Relaxed structures from a DFT study of HCOOH adsorbed on bare Si0.5Ge0.5(100), with buckled dimers (p(2×2))

They can include metastable forms and reference structures, such as a clean host or a free molecule. Learned potentials proposed many of the starting structures, and made any amorphous part.

A slab (CGe28H18O2Si28), relaxed in r2SCAN+rVV10 with the first 32 atoms held:
77
Lattice="11.0667 0 0 0 11.0667 0 0 0 27" pbc="T T F"
H 3.598 0.842 5.015
H 9.121 0.841 5.006
H 4.704 1.916 5.021
H 10.257 1.954 5.036
H 0.807 3.582 5.037
H 6.372 3.599 5.017
H 1.93 4.685 5.029
H 7.483 4.721 5.046
H 9.133 6.326 5.044
H 3.584 6.371 5
H 4.724 7.489 5.036
H 10.237 7.505 5.044
H 0.831 9.102 5.049
H 6.342 9.119 5.042
H 1.928 10.234 5.017
H 7.467 10.225 5.018
Ge 2.767 0 5.959
Ge 8.3 0 5.959
Si 0 2.767 5.959
Ge 5.533 2.767 5.959
Ge 2.767 5.533 5.959
Si 8.3 5.533 5.959
Si 0 8.3 5.959
Si 5.533 8.3 5.959
Si 1.383 1.383 7.343
Ge 6.917 1.383 7.343
Si 4.15 4.15 7.343
Ge 9.683 4.15 7.343
Si 1.383 6.917 7.343
Si 6.917 6.917 7.343
Ge 4.15 9.683 7.343
Ge 9.683 9.683 7.343
Si 2.711 2.827 8.672
Si 0.041 5.52 8.698
Ge 5.546 5.516 8.725
Ge 2.771 8.257 8.74
Si 8.244 8.321 8.688
Si 5.541 11.062 8.716
Ge 0.005 0.034 8.763
Ge 8.348 2.719 8.79
Ge 4.092 1.398 9.98
Ge 9.643 6.901 9.971
Si 1.407 9.673 10.044
Si 1.352 4.146 10.136
Si 6.949 4.136 10.065
Si 9.733 1.384 10.244
Ge 4.187 6.905 10.228
Ge 6.894 9.69 10.174
Si 2.748 11.06 11.345
Ge 5.526 2.771 11.407
Si 8.273 5.542 11.363
Ge 11.027 8.32 11.363
Si 0.048 2.769 11.583
Ge 2.728 5.499 11.619
Si 5.545 8.313 11.64
Ge 8.348 11.052 11.656
Si 1.507 1.336 12.826
Si 4.061 9.758 12.83
Ge 9.607 4.194 12.88
Si 7.039 6.912 12.87
Si 9.698 9.52 12.939
Ge 6.979 1.524 13.031
Ge 4.083 4.014 13.043
Ge 1.412 7.075 12.98
Si 4.845 0.726 13.645
Si 6.204 4.87 13.659
Si 10.362 6.306 13.662
Si 0.561 10.511 13.861
Ge 2.379 8.882 14.373
Ge 3.115 2.217 14.507
Ge 7.894 3.317 14.537
Ge 8.684 7.868 14.473
O 0.031 0.07 15.498
H 1.765 9.574 16.244
C 0.412 10.905 16.669
O 1.312 10.083 17.045
H 10.991 0.39 17.473

A slab (CGe28H18O2Si28), relaxed in r2SCAN+rVV10 with the first 32 atoms held:
77
Lattice="11.0667 0 0 0 11.0667 0 0 0 27" pbc="T T F"
H 3.598 0.842 5.015
H 9.121 0.841 5.006
H 4.704 1.916 5.021
H 10.257 1.954 5.036
H 0.807 3.582 5.037
H 6.372 3.599 5.017
H 1.93 4.685 5.029
H 7.483 4.721 5.046
H 9.133 6.326 5.044
H 3.584 6.371 5
H 4.724 7.489 5.036
H 10.237 7.505 5.044
H 0.831 9.102 5.049
H 6.342 9.119 5.042
H 1.928 10.234 5.017
H 7.467 10.225 5.018
Ge 2.767 0 5.959
Ge 8.3 0 5.959
Si 0 2.767 5.959
Ge 5.533 2.767 5.959
Ge 2.767 5.533 5.959
Si 8.3 5.533 5.959
Si 0 8.3 5.959
Si 5.533 8.3 5.959
Si 1.383 1.383 7.343
Ge 6.917 1.383 7.343
Si 4.15 4.15 7.343
Ge 9.683 4.15 7.343
Si 1.383 6.917 7.343
Si 6.917 6.917 7.343
Ge 4.15 9.683 7.343
Ge 9.683 9.683 7.343
Si 2.713 2.825 8.673
Si 0.044 5.524 8.701
Ge 5.542 5.52 8.723
Ge 2.771 8.256 8.744
Si 8.243 8.324 8.687
Si 5.539 11.056 8.713
Ge 0.008 0.03 8.766
Ge 8.349 2.719 8.787
Ge 4.091 1.386 9.977
Ge 9.635 6.904 9.972
Si 6.94 4.129 10.052
Si 1.359 4.151 10.138
Si 1.409 9.671 10.056
Si 9.737 1.385 10.239
Ge 4.186 6.907 10.233
Ge 6.892 9.69 10.174
Si 8.256 5.545 11.342
Ge 5.505 2.77 11.379
Ge 11.038 8.312 11.391
Si 2.756 11.049 11.366
Si 0.048 2.772 11.576
Ge 2.738 5.492 11.629
Si 5.548 8.315 11.646
Ge 8.347 11.062 11.649
Ge 9.62 4.226 12.845
Si 7.048 6.898 12.842
Si 1.508 1.363 12.854
Si 4.055 9.737 12.856
Ge 6.954 1.524 12.998
Ge 4.14 4.001 12.987
Ge 1.45 7.081 13.015
Si 9.662 9.537 12.988
Si 4.834 0.715 13.645
Si 0.667 10.392 13.619
Si 10.385 6.326 13.662
Si 6.124 5.003 13.901
Ge 7.894 3.328 14.416
Ge 3.145 2.247 14.512
Ge 8.665 7.848 14.471
Ge 2.393 8.881 14.49
O 5.626 5.656 15.539
H 7.373 4.103 16.282
C 6.051 5.466 16.702
O 6.96 4.654 17.077
H 5.593 6.05 17.502

A slab (CGe28H18O2Si28), relaxed in r2SCAN+rVV10 with the first 32 atoms held:
77
Lattice="11.0667 0 0 0 11.0667 0 0 0 27" pbc="T T F"
H 3.598 0.842 5.015
H 9.121 0.841 5.006
H 4.704 1.916 5.021
H 10.257 1.954 5.036
H 0.807 3.582 5.037
H 6.372 3.599 5.017
H 1.93 4.685 5.029
H 7.483 4.721 5.046
H 9.133 6.326 5.044
H 3.584 6.371 5
H 4.724 7.489 5.036
H 10.237 7.505 5.044
H 0.831 9.102 5.049
H 6.342 9.119 5.042
H 1.928 10.234 5.017
H 7.467 10.225 5.018
Ge 2.767 0 5.959
Ge 8.3 0 5.959
Si 0 2.767 5.959
Ge 5.533 2.767 5.959
Ge 2.767 5.533 5.959
Si 8.3 5.533 5.959
Si 0 8.3 5.959
Si 5.533 8.3 5.959
Si 1.383 1.383 7.343
Ge 6.917 1.383 7.343
Si 4.15 4.15 7.343
Ge 9.683 4.15 7.343
Si 1.383 6.917 7.343
Si 6.917 6.917 7.343
Ge 4.15 9.683 7.343
Ge 9.683 9.683 7.343
Si 2.712 2.826 8.677
Si 0.041 5.516 8.698
Ge 5.539 5.524 8.721
Ge 2.771 8.256 8.738
Si 8.244 8.322 8.69
Si 5.543 11.062 8.718
Ge 0.007 0.031 8.765
Ge 8.349 2.719 8.787
Ge 4.09 1.392 9.986
Si 6.947 4.143 10.048
Ge 9.648 6.903 9.969
Si 1.413 9.67 10.045
Si 1.354 4.149 10.142
Si 9.731 1.384 10.241
Ge 4.182 6.909 10.231
Ge 6.89 9.687 10.18
Si 8.264 5.545 11.348
Ge 5.533 2.783 11.391
Ge 11.037 8.31 11.364
Si 2.758 11.046 11.357
Si 0.052 2.759 11.581
Ge 2.712 5.519 11.629
Si 5.527 8.324 11.65
Ge 8.357 11.046 11.658
Si 1.503 1.305 12.827
Ge 9.615 4.219 12.856
Si 7.042 6.925 12.857
Si 9.723 9.512 12.935
Si 4.026 9.731 12.876
Ge 6.948 1.512 13.008
Ge 4.064 4.003 13.024
Ge 1.442 7.12 13.019
Si 4.815 0.704 13.645
Si 10.384 6.331 13.649
Si 6.147 4.922 13.66
Si 0.573 10.489 13.916
H 9.924 1.511 14.438
Ge 3.105 2.217 14.504
Ge 7.837 3.369 14.451
Ge 8.687 7.869 14.466
Ge 2.387 8.879 14.558
C 10.158 1.071 15.416
O 10.971 0.13 15.513
H 8.915 2.27 16.095
O 9.561 1.55 16.438
